{"formula": "Cs4MgAl6F24", "sg": "R-3m, #166", "xc": "r2SCAN+rVV10", "net spin moment [Bohr magnetons per atom]": 0.00}
{"formula": "K15Ga15O28(NH2)F3", "sg": "P1, #1", "xc": "HSE06", "net spin moment [Bohr magnetons per atom]": 0.00}
{"formula": "Mo3S7Br4", "sg": "C2/m, #12", "xc": "r2SCAN+D4", "net spin moment [Bohr magnetons per atom]": 0.00}
{"formula": "Cs3Hf12N16", "sg": "P-6, #174", "xc": "r2SCAN+rVV10", "remark": "the magnetic order is undecided", "net spin moment [Bohr magnetons per atom]": 0.10}
{"formula": "TaNbSn", "sg": "P4/nmm, #129", "xc": "r2SCAN", "net spin moment [Bohr magnetons per atom]": 0.00}
{"formula": "ordered ZnSn0.5Si0.5N2", "sg": "Pc, #7", "xc": "r2SCAN+rVV10", "net spin moment [Bohr magnetons per atom]": 0.00}
{"formula": "Hf7Nb2N9", "sg": "Fm-3m", "xc": "r2SCAN", "net spin moment [Bohr magnetons per atom]": 0.00}
{"formula": "Y12O12(CN2)4TeSe", "sg": "P2_1/m, #11", "xc": "r2SCAN", "net spin moment [Bohr magnetons per atom]": 0.00}